Computed values

V5B6 (space group Cmmm); DFT (r2SCAN); volume: 8.6 Å³ per atom
Tl4MgCl6 (space group Im-3m); the Bethe-Salpeter equation (on r2SCAN's bands); binding energy of the lowest singlet exciton by the Bethe-Salpeter equation: 0.517 eV; best-polarised oscillator strength of the first bright exciton: 1.0 per nm³; total oscillator strength of the first bright exciton: 0.99 per nm³; separation of the lowest singlet from the first that isn't dark: 59 meV; height of the first bright exciton above the lowest singlet: 59 meV
BiTaO4 (space group Pnna); MPB, on r2SCAN with the gap of HSE06; least pitch of two waveguides at 450 nm: 600 nm
AsS2Sc3 (space group C2/m), spin-orbit: if heavy; DFT (r2SCAN); logarithmic mean energy of the phonons that couple in r2SCAN, with any correction for spin-orbit coupling: 21.4 meV; London penetration depth without defects in r2SCAN, with any correction for spin-orbit coupling: 47 nm; coherence length without defects in r2SCAN, with any correction for spin-orbit coupling: 893 nm; product of λ and the phonons' mean square energy in r2SCAN, with any correction for spin-orbit coupling: 244 meV²; thermodynamic critical field at 0 K: 6 mT
BeHgGe2P4 (space group I-4); hybrid DFT (HSE06); complexity factor of the holes in HSE06: 0.9; hole mass in HSE06, in the lightest direction: 0.37 mₑ; hole mass in HSE06, in the heaviest direction: 0.41 mₑ; least vertical distance from the holes' band to the next, near its edge, in HSE06: 0.09 eV; assured complexity factor of the holes in HSE06: 0.9; assured density-of-states mass of the holes in HSE06: 0.37 mₑ
HgSb2 (space group P-3m1); Eliashberg theory (on r2SCAN's linear response, with PBEsol's spin-orbit correction); Sommerfeld coefficient γ in r2SCAN, with any correction for spin-orbit coupling: 3.79 mJ/(mol K²); superconducting temperature by anisotropic Eliashberg theory in r2SCAN, with any correction for spin-orbit coupling: 2.5 K; electron-phonon coupling λ: 0.80; superconducting temperature by isotropic Eliashberg theory: 2.5 K; spread of the superconducting gap over the Fermi surface in r2SCAN, with any correction for spin-orbit coupling: 21 %; London penetration depth without defects in r2SCAN, with any correction for spin-orbit coupling: 55 nm
C2InTi4 (space group Cmcm); DFT (r2SCAN); formation energy: -0.65 eV per atom
S2Sc3Te2 (space group C2/m); the Boltzmann equation for a metal (r2SCAN, scaled by Ziman's formula, with PBEsol's spin-orbit correction); phonon-limited resistivity at 77 K by Ziman's formula in r2SCAN, with any correction for spin-orbit coupling: 5.63 μΩ cm
In5S6Tl (space group P2_1/m); r2SCAN+rVV10; lattice thermal conductivity along a at 300 K by the Boltzmann equation in r2SCAN: 0.53 W/(m K); lattice thermal conductivity along b at 300 K by the Boltzmann equation in r2SCAN: 0.96 W/(m K); lattice thermal conductivity along c at 300 K by the Boltzmann equation in r2SCAN: 0.39 W/(m K); free path beyond which half of the heat is carried at 300 K by the Boltzmann equation in r2SCAN: 4.2 nm; mean lattice thermal conductivity with one isotope of each element at 300 K by the Boltzmann equation in r2SCAN: 0.62 W/(m K); share of the heat-carrying phonons' scattering that is by four-phonon collisions at 300 K by the Boltzmann equation in r2SCAN: 22.0 %
PdTh2 (112) surface (space group I4/mcm); DFT (r2SCAN); surface energy: 1.31 J/m²
B2Ir3Y (space group P6/mmm); DFT (r2SCAN); net magnetic moment: 0.00 μB per atom
Pd5Se4 (space group P2_1/c); r2SCAN, intrinsic part, bands filled at 300 K; spin Hall conductivity in r2SCAN with the spin along its own flow: 146 ħ/e S/cm; spin Hall conductivity in r2SCAN: 152 ħ/e S/cm